Mo4Ta3W2 (#164), neutral vacant tungsten site (Va_W), 36-atom cell / HSE03 / density of states within about 0.4 eV of the Fermi level: 0.557 states/eV per atom